Computed values

formula & symmetry & case & method & remark & result \\
\hline
gas-phase reaction Ni(CO)3(OH2) → Ni(CO)3 + H2O & - & - & ωB97M-V//PBE0-D3(BJ) & this method missed its lab check & bond dissociation enthalpy (BDE) at 298 K 16.9 kJ mol⁻¹; ΔG$_{r}$ at 298 K and 1 bar -17 kJ mol⁻¹; ΔG$_{r}$ at 500 K and 1 bar -41 kJ mol⁻¹; ΔG$_{r}$ at 700 K and 1 bar -65 kJ mol⁻¹ \\
amorphous InGaZnO4 (cooled at 3 K/ps) & - & In atom (bonded to 5 O at 2.03 to 2.30 Å), defect-free, quenched sample 8 & r²SCAN with semicore states & such values missed their lab check, which had only other elements; a learned potential made the glass & ¹¹⁵In quadrupole coupling C_Q (eQV_zz/h) -289 MHz \\
niobium & Im$\bar{3}$m, No. 229 & free-standing [110] NW (diameter 1.34 nm), 36 atoms per unit cell & PBEsol on rescaled r²SCAN geometries & functionals differ widely on its moments & maximum atomic magnetic moment 0.00 Bohr magnetons \\
the reaction Mo(Cp)* + H* → Mo* + CpH* on Si-terminated hexagonal MoSi2(10-11) & - & - & rev-vdW-DF2 & this method missed its lab check; only an estimate, as no saddle converged & E$_{TS}$ − E$_{IS}$, with the reactants adsorbed separately as the initial state 3.12 eV \\
ruthenium & P6$_{3}$/mmc, No. 194 & Ge solute atom at an Ru lattice site near the I2 SF on (0001) & DFT (r2SCAN) & this method missed its lab check; the reference site may not be converged & change in fault energy per 1% of sites, estimated for a dilute random solid solution -30.9 mJ/m² \\
amorphous SiO2 with 4.1 OH per nm² & - & reaction [C5H12O2Si]H* + RuO4 → [C5H12O2Si]ORuO2(OH)* at a full inhibitor layer of trimethoxy(propyl)silane (bound by Si(nPr)(OMe)3 + H* → SiC5H13O2* + CH4O; 2.8 per nm²), less one molecule per cell,, 1.45 nm² cell, gas at 10 Pa & transition-state theory on r²SCAN+rVV10 & not checked against measurements; one patch of a glass that a learned potential made; the slab has a lower form; with estimated vibrations & Arrhenius activation energy referenced to the adsorbed state at 250 °C 0.81 eV; log₁₀ of the Arrhenius prefactor for the surface reaction starting from the adsorbed state, in s⁻¹, at 250 °C 11.3; log10 of the rate constant from the adsorbed state in s⁻¹ at 250 °C 3.5; log10(k_−1/s⁻¹) for the reverse step at 250 °C -6.0; log10 of the reactive uptake coefficient at 250 °C -6.4 \\
bare W(110) & - & reaction HfCp(NMe2)3 → C11H22HfN3* + H* (by C-H scission; HfCp(NMe2)3 = (cyclopentadienyl)tris(dimethylamido)hafnium) at a full inhibitor layer of octylphosphonic acid (bound by OctPO3H2 → PC8H18O3* + ½ H2; 5.4 per nm²), less one molecule per cell,, 1.48 nm² cell, gas at 10 Pa & transition-state theory on r²SCAN+rVV10 & not checked against measurements; a surface atom is drawn up, over an unknown barrier; from a constrained structure, not a true saddle; the final products' energy is unknown; the reference layer relaxed to a lower form; with estimated vibrations & log₁₀ of the net reaction rate per surface site (s⁻¹) at 150 °C, side reactions ignored -100.4; log₁₀ of the net reaction rate per surface site (s⁻¹) at 250 °C, side reactions ignored -82.6; log₁₀ of the net reaction rate per surface site (s⁻¹) at 350 °C, side reactions ignored -70.4 \\
NH$_{2}$/NH-terminated a-Si$_{3}$N$_{4}$ (4.3 NH$_{2}$ nm⁻², 4.3 NH nm⁻²) & - & surface N atom (bonded to 2 H and Si, and to Hf of the adsorbate; donating an H bond to N; level with the adsorbate-free surface's top heavy atom) beside the adsorbed product of the step N-H* + HfCl4 → N-HfCl3* + HCl, coverage = 0.86/nm2 & PBEsol ΔSCF on r²SCAN+rVV10 geometries & its lab check passed, but had no case like this; one small patch, and a learned potential made the glass; the surface is metastable, as it has a lower form; the product may have lower forms & N 1s core-level binding energy (CLBE, from the surface's pre-adsorption vacuum level, aligned to one measured peak) 403.24 eV; N 1s binding energy shift relative to the substrate peak 2.07 eV \\
a bilayer of WSSe (Se-W-S from the bottom) on MoSSe (S-Mo-Se from the bottom) sliding from AbA BcB to AbA CaC stacking & - & sites lettered from the bottom, anions in capitals, strained to a common lattice & DFT (LDA) & not checked against measurements; the LDA lacks long-range dispersion & binding energy between AbA CaC-stacked layers 12.22 meV/Å^2 \\
diamond cubic Si & Fd-3m & interstitial Cd, net spin 1 μB at charge +1 and 0 μB at charge 0, in a metastable form at charge +1 & DFT (r2SCAN) & one charge is never the lowest (negative U); one charge would lose its carrier to a band & total mass-weighted distortion ΔQ (+1/0) 15.20 amu^½ Å; max. atomic displacement, +1/0 1.37 angstrom \\
silver & Fm$\bar{3}$m, No. 225 & substitutional Cu atom ($\mathrm{Cu_{Ag}}$) & RPBE + defect scattering theory & - & Δρ$_{0}$/c in the dilute limit 0.056 μΩ cm per at.% \\
the reaction CH2CH* + O* → CH2C* + OH* on Mo(321) & - & - & harmonic transition-state theory on r²SCAN+rVV10//rev-vdW-DF2 & the same calculation in rev-vdW-DF2 missed its lab check on barriers & log10 of the forward rate constant in site⁻¹ s⁻¹ at 200 °C and unit coverages 1.3; log10 of the forward rate constant in site⁻¹ s⁻¹ at 300 °C and unit coverages 3.4; log10 of the forward rate constant in site⁻¹ s⁻¹ at 400 °C and unit coverages 4.9; log10 k$_{b}$ (s⁻¹ per site, unit coverages) at 300 °C 5.3 \\
amorphous Ga$_{2}$O$_{3}$ (a-Ga$_{2}$O$_{3}$) & - & O atom (neighbours Ga at 1.84 Å (which has 4 O), Ga at 1.88 Å (4 O), Ga at 2.04 Å (4 O); 2.99 Å from the defect) at an O vacancy holding one H (charge 0; as H on metal; the missing O was bonded to 3 Ga; nearest metals Ga at 1.8 Å, Ga at 1.9 Å, Ga at 2.1 Å, Ga at 3.1 Å and Ga at 3.3 Å) & LAK on r²SCAN geometries & a learned potential made the glass; this form is never the stable one in HSE06 & l = 0 component of the spin population in the atom's PAW augmentation sphere 0.015 electrons; p-orbital spin population in the atom's PAW sphere 0.074 electrons \\
pristine TiN(100) & - & reaction MoCl5 → MoCl4* + Cl* at a full inhibitor layer of butanal (bound by butanal → C4H7O* + ½ H2; 5.6 per nm²), less one molecule per cell,, 1.78 nm² periodic slab model & r²SCAN+rVV10 & not checked against measurements; a product has no bond to the surface, and might desorb; its electronic state is in doubt & energy of the adsorbed products relative to the separated reactants -2.27 eV \\
symmetric Σ7 (321)[$\bar{1}$11] tilt grain boundary in RuAl (CsCl structure) decorated with Al on Ru sites & - & 1.0 solutes per nm² of boundary & PBEsol + Landauer transport & the same calculation in r2SCAN missed its lab check on pure metals' clean boundaries; may not be converged & added area-specific resistance vs. the undoped boundary 0.010 fΩ m²; Sharvin-corrected specific resistance 1.07 fΩ m²; R̄ 59.5 %; ballistic Landauer conductance per unit area 0.5539 ×10¹⁵ S/m² \\
gaseous GeH2I2 & - & name: diiodogermane & ωB97M-V//ωB97X-D3(BJ) & - & vertical ionization potential 9.47 eV \\
amorphous In-Ga-Zn oxide (In:Ga:Zn = 4:2:3) & - & O atom (bonded to 3 In and 1 Ga at 1.83 to 2.58 Å), defect-free, quenched sample 3 & DFT (r2SCAN) & such values missed their lab check; a learned potential made the glass & ¹⁷O QCC (C_Q) 3.19 MHz; electric field gradient asymmetry parameter 0.79 \\
BaMo$_{3}$Se$_{3}$ & P6$_{3}$/m, No. 176 & DFT-r2SCAN optimised crystal structure & HSE06 + Boltzmann transport with a constant relaxation time & the same calculation in r2SCAN missed its lab check on Hall coefficients for a constant mean free path; the mean Hall coefficient's sign depends on the scattering that is assumed; may not be converged; so anisotropic that a polycrystal's value can lie far from the mean; numerically unsure, as it hardly conducts in one direction & weak-field ordinary Hall coefficient at 295 K with the magnetic field along the a axis -3.58 ×10⁻¹⁰ m³/C; low-field ordinary Hall coeff. (295 K, B ∥ c, n-type negative) 50.2 ×10⁻¹⁰ m³/C; ordinary Hall coefficient R$_{0}$ in the weak-field limit at 295 K, averaged over directions (negative for electron-like carriers) 14.4 ×10⁻¹⁰ m³/C \\
a free-standing (001) film of 6 cation layers cut from monoclinic (P21/c) HfO2 & - & with 2 × (O replaced by NH) on each face per 26 Å² cell & LDA on r²SCAN+rVV10 geometries & not checked against measurements; sensitive to the arrangement of H & absolute difference in E$_{vac}$ between the top and bottom surfaces 0.00 eV \\
tetragonal (P42/nmc) ZrO$_{2}$ with Ce on 12.5% of the cation sites, the dopants occupying adjacent cation planes in turn, normal to the c axis of the polar phase & - & no external stress, supercell composition Zr$_{28}$Ce$_{4}$O$_{64}$ & r²SCAN+rVV10 & - & mean Born dynamical charge of Ce 5.42 e; mean Born dynamical charge of Zr 5.51 e; mean Born dynamical charge of O -2.75 e \\
BH$_{2}$ adsorbed on Rh(111) with an Cl precoverage of 4.0 nm⁻² & - & periodic surface cell of 1.01 square nanometres & RPBE//rev-vdW-DF2 & the same calculation in rev-vdW-DF2 missed its lab check on clean surfaces & ΔE$_{f}$ [BH$_{3}$(g)/H$_{2}$(g) reference] -1.51 eV; adsorption energy penalty vs. the clean surface (positive = weaker binding) 0.32 eV \\
P_Al at the (211) twin boundary in θ-CuAl$_{2}$ & - & 0.74 nm² per solute atom & DFT-PBEsol & not checked against measurements; a lower, rearranged form isn't counted & Rice-Wang change in cleavage work per impurity atom (negative when embrittling), impurity left in place on cleavage -0.32 eV \\
PdAl2 & Fm-3m & r2SCAN structure & r²SCAN + Boltzmann transport with a constant mean free path & not checked against measurements & [ρ(B) − ρ(0)]/ρ(0) (orbital, B ⊥ J, mean of three axes, Bλ = 100 T nm) 0.43 %; [ρ(B) − ρ(0)]/ρ(0) (orbital, B ⊥ J, mean of three axes, Bλ = 1000 T nm) 15 %; relative resistivity change from orbital motion in a longitudinal magnetic field, averaged over three axes at Bℓ = 100 T nm 0.27 %; relative resistivity change from orbital motion in a longitudinal magnetic field, averaged over three axes at Bℓ = 1000 T nm 8.8 % \\
Ir & Fm-3m & free-standing 0.67 nm thick (111) film, 3 atomic layers, with 7.8 N atoms/nm² adsorbed in an ordered layer on the top face, 300 K, current along [1-21] & PBEsol on rescaled r²SCAN geometries & not checked against measurements & Sharvin conductance per unit width with E$_{F}$ shifted by -0.2 eV 12.5 G₀/nm; Sharvin conductance per unit width with E$_{F}$ shifted by -0.1 eV 12.1 G₀/nm; Sharvin conductance per unit width with E$_{F}$ shifted by +0.1 eV 11.2 G₀/nm; Sharvin conductance per unit width with E$_{F}$ shifted by +0.2 eV 10.8 G₀/nm \\
gaseous Si(NHMe)(NMe2)3 & - & - & PBE0-D3(BJ) & - & shortest centre–ligand Si–N bond length 1.715 angstrom; largest Si-N separation between central Si and a ligand N 1.718 angstrom; intrinsic atomic orbital (IAO) charge of the central Si atom 1.50 e; QTAIM charge on the central Si 3.16 e \\
tantalum trialuminide & I4/mmm, No. 139 & 0.2 at% Al above stoichiometry, D0_22 (tI8) polymorph & PBEsol + dilute-defect thermodynamics & the same calculation in r2SCAN missed its lab check on diffusion in compounds & effective E$_{a}$ of diffusion by the Al vacancy mechanism at 300 °C, basal plane, sum of formation and migration energies 3.06 eV; E$_{a}$ = E$_{f}$ + E$_{m}$ for diffusion in the ab plane mediated by Al antisite-vacancy pairs at 300 °C, effective value 4.85 eV; E$_{a}$ = E$_{f}$ + E$_{m}$ for diffusion in the ab plane mediated by Ta antisite-vacancy pairs at 300 °C, effective value 6.18 eV; effective activation energy of diffusion perpendicular to the c axis at 300 °C, Al interstitial mechanism, formation and migration included 4.75 eV; effective activation energy of diffusion perpendicular to the c axis at 300 °C, Ta interstitial mechanism, formation and migration included 8.77 eV \\
SiMe3Cl adsorbed on bare cubic TaN(100), distorted & - & coverage 0.65 per nm², reacted: split into SiC3H9 (on Ta) and Cl (on Ta), 1 Si-Cl bond opened & vdW-DF2 & the same calculation in r2SCAN+rVV10 missed its lab check; the thin slab distorts; the surface is metastable, as it has a lower form; other products may be lower & reactive adsorption energy relative to the gas-phase molecule (negative = exothermic) -1.69 eV \\
tetragonal (P42/nmc) HfO2 with Sr on 6.25% of the cation sites and compensating vacancies on 3.12% of the O sites & - & clamped to the polar phase's (111) plane at 0% biaxial strain, in its own lowest orientation, one quasi-random Hf30Sr2O62 cell & HSE06 on r²SCAN+rVV10 geometries & not checked against measurements; the tetragonal cell is distorted, and is tetragonal only on average & theoretical bandgap energy (counting any defect levels) 5.89 eV \\
isolated system of two neutral magnesium atoms & - & lowest-energy spin-unrestricted solution found & scalar-relativistic r²SCAN & - & ⟨S²⟩ at 0.1 Å 0.00; ⟨S²⟩ at 0.125 Å 0.00; ⟨S²⟩ at 0.15 Å 0.00; ⟨S²⟩ at 0.2 Å 0.00; ⟨S²⟩ at 0.25 Å 0.00; ⟨S²⟩ at 0.3 Å 0.00 \\
3C-SiC & F-43m & H on C's site, charge +3, no free-carrier scattering, 1e20 defects/cm³, 300 K, relaxation-time approximation & HSE06 (partly with r²SCAN force constants) + T-matrix and Boltzmann transport & the same calculation in r2SCAN missed its lab check on dopants that give free carriers; the defect's scattering is probably a little low; from a small supercell, whose images affect the defect strongly; rough, as an atom is too loosely held to be harmonic & phonon frequency at 50% thermal conductivity accumulation 2.1 THz; phonon MFP Λ at κ$_{cum}$/κ$_{L}$ = 50% 1700 nm \\
N on O's site in amorphous Ga-Zn oxide (Ga:Zn = 1:1) & - & at an O site originally bonded to Ga at 1.80 Å, Zn at 1.85 Å, Zn at 1.96 Å & DD-PBE0 & a learned potential made the glass; not checked against measurements, and a related check on crystals missed; one site in one model & (+/-) thermodynamic transition level below the conduction band edge 1.79 eV; (+/-) thermodynamic transition level above the valence band edge 2.56 eV \\
the reaction HCN* → CN* + H* on Co/Si-terminated CoSi(100) & - & - & harmonic transition-state theory on rev-vdW-DF2 & this method missed its lab check on barriers & log10 of the rate constant of the forward reaction in s⁻¹ at 200 °C 7.6; log10 of the rate constant of the forward reaction in s⁻¹ at 300 °C 8.6; log10 of the rate constant of the forward reaction in s⁻¹ at 400 °C 9.3; log10 k$_{b}$ (s⁻¹ per site, unit coverages) at 300 °C 8.8; log10 of the reactive sticking coefficient at 300 °C 0.0 \\